First-principles data

- Co2PtNi4 (space group Imm2): EAM (force field) shear modulus (Hill average) 67.93 GPa, Young's modulus (Hill average) 181.6 GPa, Poisson's ratio (Hill average) 0.337, longitudinal speed of sound in a polycrystal 4.918 km/s, transverse speed of sound in a polycrystal 2.439 km/s, elastic Debye temperature 362.3 K
- Mg2Hf2ZnCd3 (space group Fmmm): PET-OMat-S (machine-learned potential) shear modulus (Hill average) 31.47 GPa, Young's modulus (Hill average) 82.89 GPa, highest zone-centre vibration of the computed cell 235.3 cm⁻¹, energy of mixing from MgHfZn2 and MgHfCd2 in the P4/mmm structure 20.07 meV/atom, Poisson's ratio (Hill average) 0.317, longitudinal speed of sound in a polycrystal 3.784 km/s
- Ag7Al3 (space group Pmm2): PET-MAD-S 1.6 (machine-learned potential) shear modulus (Hill average) 20.13 GPa, Young's modulus (Hill average) 56.06 GPa, Poisson's ratio (Hill average) 0.392, longitudinal speed of sound in a polycrystal 3.710 km/s, transverse speed of sound in a polycrystal 1.562 km/s, elastic Debye temperature 205.2 K
- PdNi7 (space group P4/mmm): EAM (force field) shear modulus (Hill average) 72.24 GPa, Young's modulus (Hill average) 189.4 GPa, elastic constant C11 294.0 GPa, elastic constant C12 78.20 GPa, elastic constant C13 138.4 GPa, elastic constant C33 205.6 GPa
- LaAg5F8 (space group I-4m2): PBEsol shear modulus (Hill average) 9.81 GPa, Young's modulus (Hill average) 28.16 GPa, elastic constant C11 77.15 GPa, elastic constant C12 58.42 GPa
- RbLiSnBr6 (space group P312): SevenNet-l3i5+D3(BJ) (machine-learned potential) shear modulus (Hill average) 3.65 GPa, Young's modulus (Hill average) 10.02 GPa, elastic constant C11 26.86 GPa, elastic constant C12 14.32 GPa, elastic constant C13 10.29 GPa, elastic constant C33 11.37 GPa
- PdFePt5 (space group Cm): EAM (force field) shear modulus (Hill average) 68.50 GPa, Young's modulus (Hill average) 189.6 GPa, highest zone-centre vibration of the computed cell 222.1 cm⁻¹, Poisson's ratio (Hill average) 0.384, longitudinal speed of sound in a polycrystal 4.385 km/s, transverse speed of sound in a polycrystal 1.906 km/s
- Ga2AlAs2Sb (space group Imm2): PBEsol shear modulus (Hill average) 37.04 GPa, Young's modulus (Hill average) 92.90 GPa, Poisson's ratio (Hill average) 0.254, longitudinal speed of sound in a polycrystal 4.779 km/s, transverse speed of sound in a polycrystal 2.744 km/s, elastic Debye temperature 311.8 K
- CdZn2STe2 (space group P3m1): Stillinger-Weber (force field) shear modulus (Hill average) 26.89 GPa, Young's modulus (Hill average) 70.09 GPa, elastic constant C11 97.22 GPa, elastic constant C12 40.97 GPa, elastic constant C13 38.98 GPa, elastic constant C33 102.1 GPa
- Hf2Ti2Ni4SiGe3 (space group Cm): SevenNet-l3i5 (machine-learned potential) shear modulus (Hill average) 44.89 GPa, Young's modulus (Hill average) 122.5 GPa, highest zone-centre vibration of the computed cell 324.0 cm⁻¹, energy of mixing from HfTiNi2Si2 and HfTiNi2Ge2 in the R3m structure 7.104 meV/atom, Poisson's ratio (Hill average) 0.364, longitudinal speed of sound in a polycrystal 5.059 km/s
- Cd4Se2STe (space group Cm): Stillinger-Weber (force field) shear modulus (Hill average) 29.09 GPa, Young's modulus (Hill average) 73.51 GPa, highest zone-centre vibration of the computed cell 347.7 cm⁻¹, energy of mixing from Cd4Se3Te and Cd4S3Te in the Cm structure 3.065 meV/atom, Poisson's ratio (Hill average) 0.264, longitudinal speed of sound in a polycrystal 4.020 km/s
- Ti6Pb2O (space group P-3m1): MACE-MPA-0 (machine-learned potential) shear modulus (Hill average) 45.49 GPa, Young's modulus (Hill average) 121.4 GPa, elastic constant C11 185.8 GPa, elastic constant C12 98.78 GPa, elastic constant C13 81.83 GPa, elastic constant C33 205.1 GPa
- Ti2TaNb8 (space group C2/m): PET-OMat-S (machine-learned potential) shear modulus (Hill average) 16.30 GPa, Young's modulus (Hill average) 47.21 GPa, Poisson's ratio (Hill average) 0.448, longitudinal speed of sound in a polycrystal 4.523 km/s, transverse speed of sound in a polycrystal 1.384 km/s, elastic Debye temperature 178.8 K
- MgTa2Se3S (space group Pmn21): PBEsol shear modulus (Hill average) 50.44 GPa, Young's modulus (Hill average) 125.6 GPa, highest zone-centre vibration of the computed cell 399.4 cm⁻¹, energy of mixing from MgTa2S4 and MgTa2Se4 in the Pnnm structure 7.523 meV/atom, Poisson's ratio (Hill average) 0.245, longitudinal speed of sound in a polycrystal 4.333 km/s
- YRhCd4 (space group F-43m): PBEsol shear modulus (Hill average) 47.39 GPa, Young's modulus (Hill average) 122.4 GPa, elastic constant C11 160.1 GPa, elastic constant C12 66.41 GPa, elastic constant C44 47.77 GPa, highest zone-centre vibration of the computed cell 270.8 cm⁻¹
- Ta3WMo2 (space group P4/mmm): SevenNet-0 (machine-learned potential) shear modulus (Hill average) 41.90 GPa, Young's modulus (Hill average) 118.8 GPa, elastic constant C11 300.1 GPa, elastic constant C12 208.8 GPa, elastic constant C13 207.8 GPa, elastic constant C33 298.3 GPa